DFT results

ordered Ge0.4Si0.6 (No. 8), As_Si (site 4 of 6), 1 out of 18 by PET-OMAD-S (machine-learned potential) => substitution energy E_sub 0.41 eV
β-SrSi2, La_Sr, 1 out of 10 by TPSS (remark: doubtful: it includes the strain energy of another functional's geometry) => substitution energy E_sub -0.95 eV
Co6TaTi (No. 123), Zr_Ta, 1 out of 4 by PET-OMAD-S (machine-learned potential) => substitution energy E_sub 0.48 eV
TaSnS3Se (Pm), Sb substituting for Sn, 1 in 4 by rev-vdW-DF2 => substitution energy E_sub 0.28 eV
Al5PAs4 (R3m), Cd substituting for Al (site 1 of 5), 1 in 15 by PBE (remark: doubtful: it includes the strain energy of another functional's geometry) => substitution energy E_sub 1.60 eV
TiBaO3 (No. 38), Sr_Ba, 1 out of 8 by LDA => substitution energy E_sub -0.12 eV
Mg2GeSiN4 (No. 4), Al_Si, 1 out of 4 by MACE-MPA-0 (machine-learned potential) => substitution energy E_sub 1.16 eV
ordered W0.5Mo0.5Pt (No. 25), Pb_Mo, 1 out of 8 by r2SCAN+rVV10 (remark: doubtful: it includes the strain energy of another functional's geometry) => substitution energy E_sub 2.40 eV
Ga5AlAs6 (P3m1), Pb substituting for Ga (site 5 of 5), 1 in 15 by PBE+D3(BJ) => substitution energy E_sub 1.55 eV
In4Ga3AlN8 (P3m1), Sn substituting for In (site 2 of 4), 1 in 12 by PBEsol => substitution energy E_sub 0.25 eV
ordered MoS1.5Se0.5 (No. 164), Sb_Se, 1 out of 6 by LDA (remark: doubtful: it includes the strain energy of another functional's geometry) => substitution energy E_sub 2.02 eV
WSeTe (P-6m2), Sb substituting for Se, 1 in 8 by MACE-MPA-0 (machine-learned potential) (remark: doubtful: it includes the strain energy of another functional's geometry) => substitution energy E_sub 1.86 eV
ordered TaAs0.5P0.5 (No. 44), Ge_P, 1 out of 9 by r2SCAN (remark: doubtful: it includes the strain energy of another functional's geometry) => substitution energy E_sub 1.76 eV
InCuSTe (No. 160), Cd_Cu, 1 out of 7 by PBEsol => substitution energy E_sub -0.06 eV
MoNbS2Se2 (No. 187), Sb_Mo, 1 out of 4 by TPSS (remark: doubtful: it includes the strain energy of another functional's geometry) => substitution energy E_sub 4.22 eV
C, B_C in a sheet, 1 out of 32 by PET-OMat-S (machine-learned potential) => substitution energy E_sub 0.82 eV
Al3GaInN5 (No. 160), Zn_In, 1 out of 4 by PBEsol+D3(BJ) (remark: doubtful: it includes the strain energy of another functional's geometry) => substitution energy E_sub 0.18 eV
Bi3SbTe6 (P1), As substituting for Te (site 1 of 6), 1 in 18 by LDA (remark: doubtful: it includes the strain energy of another functional's geometry) => substitution energy E_sub 0.82 eV
NbSiC2 (P3m1), P substituting for C (site 5 of 6), 1 in 18 by r2SCAN => substitution energy E_sub 0.05 eV
SrCuOS (Pm), Se substituting for S (next to 1 Cu), 1 in 8 by LDA => substitution energy E_sub 0.48 eV
In2CO (No. 156), Cl_O, 1 out of 9 by MACE-MPA-0 (machine-learned potential) => substitution energy E_sub 1.84 eV
HfTaN2 (P-6m2), C substituting for N, 1 in 18 by SevenNet-0 (machine-learned potential) => substitution energy E_sub 1.28 eV
As2Se3, S_Se (site 3 of 3) in a sheet, 1 out of 18 by PBE => substitution energy E_sub 0.06 eV
Ta2Se (No. 129), Nb_Ta (8-fold site), 1 out of 16 by MACE-MPA-0 (machine-learned potential) (remark: doubtful: it includes the strain energy of another functional's geometry) => substitution energy E_sub -0.29 eV
MoNbS3Se (No. 156), Br_Se, 1 out of 4 by MACE-MPA-0 (machine-learned potential) (remark: doubtful: it includes the strain energy of another functional's geometry) => substitution energy E_sub -0.03 eV
BiSbSeTe2, Ti substituting for Bi in a sheet, 1 in 4 by PBE (remark: doubtful) => substitution energy E_sub -1.03 eV
TaC (No. 186), P_Ta (site 2 of 2), 1 out of 16 by vdW-DF-cx (remark: doubtful: it includes the strain energy of another functional's geometry) => substitution energy E_sub 1.10 eV
ordered Zr0.25Ti0.75O2 (No. 8), N_O (site 1 of 8), 1 out of 24 by MACE-MPA-0+D3(BJ) (machine-learned potential) => substitution energy E_sub 3.76 eV
ordered PbS0.5Te0.5 (No. 166), P_S, 1 out of 7 by PET-OMat-S (machine-learned potential) => substitution energy E_sub 1.50 eV
NiMnF4 (No. 65), Ga_Ni, 1 out of 4 by PBEsol => substitution energy E_sub -1.36 eV
HfNbC2 (P4/mmm), Zr substituting for Hf, 1 in 8 by LDA (remark: doubtful: it includes the strain energy of another functional's geometry) => substitution energy E_sub 0.28 eV
Al8Cu2PtIr (No. 21), Sn_Al (next to 11 Al, 2 Cu and 2 Ir), 1 out of 24 by PBEsol (remark: doubtful: it includes the strain energy of another functional's geometry) => substitution energy E_sub 0.75 eV